With r²SCAN, we obtain for a (110) film of CdO (about 11 Å thick) an E_vac − E_CBM of 4.5 eV.
Calculations on LaOH(11-20) [R-3m] (8.0 Å film) with r²SCAN yield an E_vac − E_CBM of 1.0 eV.
Calculations on the (010) surface of TaO2 (tantalum dioxide) [P21/c] (9.6 Å film) with GGA-PBEsol yield an E_vac − E_CBM of 4.1 eV.
With GGA-PBEsol, we obtain for Rb2ZrCl2I4(001) [C2/m] (6.4 Å film) an E_vac − E_CBM of 3.9 eV.
With r²SCAN, we obtain for Sr2TeBr2(11-20) [P-3m1] (7.1 Å film) an E_vac − E_CBM of 1.9 eV.
With sX-LDA, we obtain for the (001) surface of weissbergite (TlSbS2) [P-1] (11.2 Å film) an E_vac − E_CBM of 3.8 eV.
Calculations on a nanosheet of In2PbF4 [I4/mmm] (2 layers) with vdW-DF3-opt1 yield an E_vac − E_CBM of 3.5 eV.
Calculations on the (100) surface of BaCdBiF [P4/nmm] (9.3 Å film) with GAM yield an E_vac − E_CBM of 2.5 eV.